First-principles data

Mg3CdTe4 (#215), As substitutional on Cd (As_{Cd}), ordered alloy, under the most favorable growth conditions for the defect, Δμ_As = 0 eV and Δμ_Cd = -0.94 eV relative to the elemental phases; r2SCAN+rVV10 with HSE06 band edges (remark: not checked against measurements); formation energy at the VBM for charge state +1 0.12 eV; formation energy at the VBM for charge state 0 1.75 eV; formation energy at the VBM for charge state -1 3.80 eV; formation energy at the VBM for charge state -2 6.58 eV; ΔHf (EF = E_VBM + Eg/2) 1.50 eV
MgZnSe2 (#115), Ba substitutional on Zn (Ba_{Zn}), ordered alloy, under the most favorable growth conditions for the defect, Δμ_Ba = -3.17 eV and Δμ_Zn = 0 eV relative to the elemental phases; r2SCAN+rVV10 with HSE06 band edges (remark: not converged with the cell's size; not checked against measurements); formation energy at the VBM for charge state 0 1.73 eV; ΔHf (EF = E_VBM + Eg/2) 1.73 eV
rock-salt lead selenide, S substitutional on Se (S_{Se}), dopant-favourable growth limit, (Δμ_S, Δμ_Se) = (0, 0) eV with respect to the elements; r2SCAN+rVV10 with HSE06 band edges (remark: not checked against measurements); formation energy at the VBM for charge state 0 0.03 eV; ΔHf (EF = E_VBM + Eg/2) 0.03 eV
Al7BN8 (Cm), interstitial Fe, an ordered alloy, in the growth that favours it most, with chemical potentials relative to the elements of 0 eV for Fe; r2SCAN with HSE06 band edges (remark: a lower state may be missing; not checked against measurements); formation energy at the VBM for charge state +2 -1.28 eV; formation energy at the VBM for charge state +1 0.57 eV; formation energy at the VBM for charge state 0 3.33 eV; formation energy at the VBM for charge state -1 7.56 eV; formation energy at the VBM for charge state -2 12.05 eV; formation energy at the VBM for charge state -3 17.40 eV
luzonite Ga3AlAs4, Na substitutional on Ga (Na_{Ga}), ordered alloy, under the most favorable growth conditions for the defect, Δμ_Na = -0.85 eV and Δμ_Ga = -0.72 eV relative to the elemental phases; r2SCAN with HSE06 band edges (remark: not checked against measurements); formation energy at the VBM for charge state 0 2.69 eV; formation energy at the VBM for charge state -1 3.06 eV; formation energy at the VBM for charge state -2 3.72 eV; ΔHf (EF = E_VBM + Eg/2) 2.05 eV
HfZrO4 (HZO) (#2), W substitutional on Hf (W_{Hf}), ordered alloy, chemical potentials referenced to the elemental phases; HSE06 (remark: a hybrid suits this metal reservoir poorly; not checked against measurements); formation energy at the VBM for charge state -3 22.01 eV; formation energy at the VBM for charge state -4 27.37 eV
galena (lead sulfide), Ga substitutional on Pb (Ga_{Pb}), dopant-favourable growth limit, (Δμ_Ga, Δμ_Pb) = (-0.21, 0) eV with respect to the elements; r2SCAN+rVV10 with HSE06 band edges (remark: not checked against measurements); formation energy at the VBM for charge state +1 0.30 eV; formation energy at the VBM for charge state -1 1.63 eV; ΔHf (EF = E_VBM + Eg/2) 0.71 eV
MgZn3Se4 (#215), Ru substitutional on Mg (Ru_{Mg}), ordered alloy, under the most favorable growth conditions for the defect, Δμ_Ru = 0 eV and Δμ_Mg = -2.16 eV relative to the elemental phases; r2SCAN with HSE06 band edges (remark: an unsure finite-size correction; not checked against measurements); formation energy at the VBM for charge state +3 0.90 eV
zinc-blende CdS (F-43m), Pt on Cd's site, in the growth that favours it most, with chemical potentials relative to the elements of -0.14 eV for Pt and -0.66 eV for Cd; r2SCAN with HSE06 band edges (remark: not checked against measurements); formation energy at the VBM for charge state +2 1.49 eV; formation energy at the VBM for charge state +1 1.47 eV; formation energy at the VBM for charge state 0 2.42 eV; formation energy at the VBM for charge state -1 4.18 eV; formation energy at the VBM for charge state -2 6.70 eV; ΔHf (EF = E_VBM + Eg/2) 2.42 eV
m-zirconia, Sc substitutional on Zr (Sc_{Zr}), dopant-favourable growth limit, (Δμ_Sc, Δμ_Zr) = (-8.01, -9.04) eV with respect to the elements; r2SCAN with HSE06 band edges (remark: not checked against measurements); formation energy at the VBM for charge state +1 0.77 eV
PbZrO3 (lead zirconate) (#55), N interstitial (N_{i}), best-case growth conditions for incorporation, μ_N = -1.03 eV with the elemental standard state as zero; r2SCAN with HSE06 band edges (remark: a lower state may be missing; not checked against measurements); formation energy at the VBM for charge state -2 9.23 eV; ΔHf (EF = E_VBM + Eg/2) 4.23 eV
rhombohedral lanthanum aluminate (#167), Rh substitutional on La (Rh_{La}), μi = μi(pure element) for every species; HSE06 (remark: a hybrid suits this metal reservoir poorly; not checked against measurements); formation energy at the VBM for charge state -2 15.10 eV; formation energy at the VBM for charge state -3 20.32 eV
GaAlSb2 (#115), Ti interstitial (Ti_{i}), alloy with ordered site occupancies, growth conditions best suited to forming the defect, μ_Ti − μ_Ti(elemental) = -1.04 eV; r2SCAN+rVV10 with HSE06 band edges (remark: a lower state may be missing; the defect may not keep this charge in a larger cell; an unsure finite-size correction; not checked against measurements); formation energy at the VBM for charge state +4 2.13 eV
MgZnO2 (#26), Ta substitutional on Mg (Ta_{Mg}), ordered alloy, under the most favorable growth conditions for the defect, Δμ_Ta = -3.13 eV and Δμ_Mg = -2.66 eV relative to the elemental phases; r2SCAN with HSE06 band edges (remark: the host itself is unstable; the chemical potentials are unsure; an unsure finite-size correction; not checked against measurements); formation energy at the VBM for charge state +3 -5.95 eV; ΔHf (EF = E_VBM + Eg/2) -0.15 eV
zinc-blende aluminum phosphide, Pd substitutional on Al (Pd_{Al}), dopant-favourable growth limit, (Δμ_Pd, Δμ_Al) = (-0.74, -1.12) eV with respect to the elements; r2SCAN with HSE06 band edges (remark: not checked against measurements); formation energy at the VBM for charge state +1 1.88 eV; formation energy at the VBM for charge state 0 2.56 eV; formation energy at the VBM for charge state -1 3.79 eV; formation energy at the VBM for charge state -2 5.89 eV; ΔHf (EF = E_VBM + Eg/2) 2.56 eV
GaAl7N8 (#8), Sc substitutional on Al (Sc_{Al}), chemically ordered alloy, host site 2a with 4-fold N coordination, d_avg = 1.90 Å, in the growth limit that most favors the defect, μ_Sc = -3.06 eV and μ_Al = -1.96 eV vs. the elements; r2SCAN with HSE06 band edges + a polaron self-interaction correction (remark: not checked against measurements); formation energy at the VBM for charge state +1 1.19 eV
InAl3P4 (P-43m), Ge on P's site, an ordered alloy, in the growth that favours it most, with chemical potentials relative to the elements of 0 eV for Ge and -0.76 eV for P; r2SCAN with HSE06 band edges (remark: not checked against measurements); formation energy at the VBM for charge state +3 1.78 eV; formation energy at the VBM for charge state +2 1.50 eV; formation energy at the VBM for charge state +1 1.41 eV; formation energy at the VBM for charge state 0 1.69 eV; formation energy at the VBM for charge state -1 2.54 eV; ΔHf (EF = E_VBM + Eg/2) 1.34 eV
GaAl3P4 (P-43m), interstitial Si, an ordered alloy, in the growth that favours it most, with chemical potentials relative to the elements of 0 eV for Si; r2SCAN with HSE06 band edges (remark: a lower state may be missing; not checked against measurements); formation energy at the VBM for charge state +2 1.78 eV; formation energy at the VBM for charge state +1 3.05 eV; formation energy at the VBM for charge state 0 4.31 eV; formation energy at the VBM for charge state -1 6.55 eV; ΔHf (EF = E_VBM + Eg/2) 4.09 eV